Simulation summary

Crystal, Symmetry, Case, Functional, Result
TiW, "Cmmm, no. 65", +1% (001) biaxial strain, GGA-PBEsol, cell volume per atom 16 Å3/atom
ordered RuGe0.25Si0.75, "R3, no. 146", +3% (0001) biaxial strain, PET-OMAD-S+D3(BJ) (machine-learned potential), strain energy 27.78 meV per atom; ⟨σ∥⟩ (tension positive) 11.21 GPa